Computed values

formula  system  functional  remark  oxygen K-edge photoabsorption onset (defined by σ reaching 0.25 Mb) [eV]  O K-edge absorption centroid position in the 528–548 eV window [eV]  1st peak energy in O K-XANES (of 2 peaks) [eV]  energy of the 2nd of 2 maxima in the oxygen K-edge X-ray absorption spectrum [eV]
amorphous InGaZnO4 (cooled at 3 K/ps)  O atom (neighbours Ga at 1.81 Å (which has 4 O), Ga at 1.94 Å (5 O), In at 2.29 Å (6 O), In at 2.29 Å (6 O)), defect-free, quenched sample 8, 1 eV broadening, energy scale calibrated to ZnO's measured peak  r2SCAN with half a core hole  such values missed their lab check; a learned potential made the glass  532.51  539.33  535.1  539.0